Simulation summary

crystal; symmetry; case; theory; remark; highest Γ-point phonon frequency [1/cm]
Pd2Si; Fm-3m; -; LAK; without LO-TO splitting; 286
TiBi; P63/mmc; -; GGA-PBEsol; without LO-TO splitting; 227
Al2GaScN4; #156; -; PET-OMat-S (machine-learned potential); without LO-TO splitting; 786
In3GaMg2O8; #166; -; MACE-MPA-0 (machine-learned potential); without LO-TO splitting; 594
PtWHf2Si4; #6; -; PET-OMat-S (machine-learned potential); without LO-TO splitting; 406
GaInSeTe; #160; under biaxial strain of +1.5% in the (0001) plane, other dimensions fixed; PBE+D3(BJ); without LO-TO splitting; 239
marcasite-type ruthenium diphosphide; -; -; r²SCAN; without LO-TO splitting; 506
ZnHF; #216; -; GGA-PBEsol; "doubtful; without LO-TO splitting"; 703